At the r²SCAN, averaged at 300 K level, NaZnP (Pnma) shows a mean hole effective mass m<sub>h</sub>* of 0.77 mₑ. According to r²SCAN+rVV10, averaged at 300 K, AuHgRbSe<sub>2</sub> (Cmme, #67) has a mean hole effective mass m<sub>h</sub>* of 0.66 mₑ. At the r²SCAN, averaged at 300 K level, chalcopyrite ZnGeP2 (I-42d) shows a mean hole effective mass m<sub>h</sub>* of 0.39 mₑ. When it is measured, the hole mass is 0.5 m_e (260 to 430 K, transport). According to r²SCAN+rVV10, averaged at 300 K, GePS (C2, #5) has a mean hole effective mass m<sub>h</sub>* of 1.94 mₑ. According to r²SCAN, averaged at 300 K, ZnTl<sub>2</sub>GeO<sub>4</sub> (I-4, #82) has a mean hole effective mass m<sub>h</sub>* of 1.96 mₑ. According to r²SCAN, averaged at 300 K, normal spinel magnesium orthostannate has a mean hole effective mass m<sub>h</sub>* of 2.37 mₑ. According to r²SCAN, averaged at 300 K, SrMg4Sb2Te2 (R-3m) has a mean hole effective mass m<sub>h</sub>* of 0.99 mₑ. According to r²SCAN, without spin-orbit coupling, averaged at 300 K, SnZnLa<sub>2</sub>O<sub>6</sub> (P2<sub>1</sub>/c, #14) has a mean hole effective mass m<sub>h</sub>* of 1.40 mₑ. At the r²SCAN+rVV10, averaged at 300 K level, ilmenite-type MnNiO<sub>3</sub> shows a mean hole effective mass m<sub>h</sub>* of 7.03 mₑ. At the r²SCAN+D4, averaged at 300 K level, GST (Ge<sub>2</sub>Sb<sub>2</sub>Te<sub>5</sub>) (P3m1, #156) shows a mean hole effective mass m<sub>h</sub>* of 0.40 mₑ. At the r²SCAN+rVV10, averaged at 300 K level, BeMgTe<sub>2</sub> (I-42d, #122) shows a mean hole effective mass m<sub>h</sub>* of 0.65 mₑ. According to r²SCAN, averaged at 300 K, Mg3(BO3)2 (Pnnm) has a mean hole effective mass m<sub>h</sub>* of 4.74 mₑ.